DFT results

## SrRhAs (001) surface [P213], 13.0 Å film
r2SCAN results
mean distance to the closest neighbouring atom: 2.577 Å
extent of the slab's atomic coordinates along the surface normal: 11.40 Å
separation of the closest pair of atoms: 2.325 Å

## WPd7 [I4/mmm], Pt_Pd (next to 8 Pd and 4 W), 1 in 28
r2SCAN results
substitutional energy: -0.32 eV

## La6CN2 [P-1], (110) surface, 9.2 Å film
HSE06 results
average DOS within approximately ±0.2 eV of the Fermi level: 0.716 states/eV per atom

## Ti3Rh2NiGaAl2 [Amm2], Nb substituting for Ti (site 1 of 2), 16.7% Nb
TM results
average DOS within approximately ±0.4 eV of the Fermi level: 0.548 states/eV per atom

## Y2SSeH2 [P-3m1]
r2SCAN results
mean atomic volume: 15.9 Å³ per atom

## BaCaZnP2 [Cmc21]
PET-OMat-S (machine-learned potential) results
lowest zone-center optical phonon frequency (negative if imaginary): 67.18 cm⁻¹

## ScMo5 (100) surface [Cmmm], 11.1 Å film
r2SCAN+SOC results
work function Φ: 4.39 eV

## InAuSb2 (11-20) surface [P3m1], 4.3 Å film
PBEsol+D3(BJ) results
remark: doubtful: it includes the strain energy of another functional's geometry
E_surf: 0.67 J m⁻²

## InGaAsSb [P-4m2], neutral Ga_In, 32-atom cell
HSE06 results
theoretical highest occupied to lowest unoccupied eigenvalue gap: 0.175 eV

## ZrTaW4 [P63mc]
r2SCAN+SOC results
remark: doubtful: it includes the strain energy of another functional's geometry
ΔEf: -0.01 eV/atom

## Ca2Ag2Al3 [C2/m]
r2SCAN results
length of lattice vector a: 10.59 Å
unit cell dimension b: 4.479 Å
cell length c: 7.016 Å

## Zn2BiVO6 [P-1], Ge_Bi, 1 in 4
HSE06 results
length of lattice vector a: 5.780 Å
unit cell dimension b: 6.848 Å
cell length c: 6.924 Å
average distance from the dopant site to its 3 nearest neighbors: 1.808 Å
ΔV_atom/V_atom: -0.597 %

## TiTa8 (100) surface [I4/mmm], 4.9 Å film
r2SCAN+SOC results
remark: doubtful: it includes the strain energy of another functional's geometry
E_surf: 2.69 J m⁻²

## WMo2Ru5 [Fmm2], neutral V_W, 32-atom cell, from the pure elements
SevenNet-0 (machine-learned potential) results
ΔEf: 2.86 eV

## Ni3InSnSe2 [R-3m], neutral Sn_In, 28-atom cell
GAM results
average DOS within approximately ±0.4 eV of the Fermi level: 0.574 states/eV per atom

## 1T-SiTe2 [P-3m1], Bi substituting for Te, 1 in 36
r2SCAN+D3(BJ) results
remark: doubtful
average DOS within approximately ±0.4 eV of the Fermi level: 0.364 states/eV per atom

## TaVPt6 [P4/mmm], Nb_V, 1 in 4
r2SCAN results
remark: doubtful
substitutional energy: 0.00 eV

## Zn2CuAg [Imma]
optPBE-vdW results
remark: doubtful: the cell and its end members may not have kept one structure
excess enthalpy over a mechanical mixture of Fd-3m ZnAg and Fd-3m ZnCu: 28.26 meV/atom

## Ba2AuSn3 [Fmmm]
r2SCAN results
average DOS within approximately ±0.4 eV of the Fermi level: 0.340 states/eV per atom

## CsKRb2Ca4As4 [I4mm]
PBEsol results
static dielectric constant κ: 13.4

## Fe5Pt4Ni4 [P-1], Ga_Fe (next to 4 Fe, 3 Ni and 5 Pt), 1 in 10
HSE12s results
average DOS within approximately ±0.4 eV of the Fermi level: 0.275 states/eV per atom
spin polarization around the Fermi energy: -20.28 %
total spin moment ms of the cell: 40.64 Bohr magnetons
highest spin magnetic moment among all atomic sites: 3.648 Bohr magnetons

## Y3Mn2Ge7 [P2/m]
HSE06 results
average DOS within approximately ±0.4 eV of the Fermi level: 0.434 states/eV per atom

## Zr2Ag2InSn3 [Fmmm]
PBEsol results
incompressibility: 99 GPa

## FeIr2Rh [I4/mmm]
HSE06 results
average DOS within approximately ±0.2 eV of the Fermi level: 0.528 states/eV per atom
spin polarization around the Fermi energy: -6.97 %
highest spin magnetic moment among all atomic sites: 3.571 Bohr magnetons